Simulation summary

Formula & System & Functional & Remark & Result \\
\hline
amorphous Si3N4 with 4.3 NH2 and 4.3 NH per nm² & reaction NH2* + H2S → SH* + NH3 (surface group's replacement), 1.16 nm² supercell & transition-state theory on rev-vdW-DF2//r2SCAN+rVV10 & not checked against measurements; a higher saddle may lie on the way; its edge-sharing tetrahedra may be unusually reactive; one patch of a glass that a learned potential made & log10 reaction rate (s⁻¹ per free site, from the gas, 1 Torr, 100 °C) -5.3; log10 reaction rate (s⁻¹ per free site, from the gas, 1 Torr, 200 °C) -3.8; log10 reaction rate (s⁻¹ per free site, from the gas, 1 Torr, 300 °C) -2.9; log10 reaction rate (s⁻¹ per free site, from the gas, 1 Torr, 400 °C) -2.2; common logarithm of the rate coefficient in s⁻¹ for reaction from the adsorbed state at T = 100 °C -1.3; common logarithm of the rate coefficient in s⁻¹ for reaction from the adsorbed state at T = 200 °C 1.4 \\
silicon-rich hydrogenated amorphous silicon nitride (SiN:H) with 13% H (modelled as Si52N56H16) & reaction Si-H + NH3 → Si-NH2 + H2 of one molecule with one Si-H bond, at one 1.49 Å bond picked for a low product, with the attacked Si bonded to 1 H, 2 N and 1 Si, and the leaving H to 1 Si & PBE0-D3(BJ) on r2SCAN+rVV10 geometries & the glass is a bond-switching model & calculated supercell bandgap at the Γ point prior to insertion of the molecule 4.08 eV; calculated cell bandgap at the Γ point with the molecule adjacent, prior to reaction 4.13 eV; calculated HOMO–LUMO gap of the transition-state cell at Γ 4.12 eV; calculated zone-center band gap of the reacted supercell 4.08 eV \\